Compound; Space group; System; Functional; Remark; Result
tetragonal V₂Co₄PtGeSi₄; No. 107; 7.5 GPa; SOGGA; -; "density of states within about 0.4 eV of the Fermi energy 0.690 states/eV per atom; DOS spin polarization near E_F 7.68 %; highest spin moment of any atom 0.405 Bohr magnetons"
rhombohedral Co₃AsO₈; No. 166; 10 GPa; r²SCAN; doubtful: the average over energy may be far from the value at the Fermi level itself, and can even change the other way; density of states within about 0.4 eV of the Fermi energy 0.525 states/eV per atom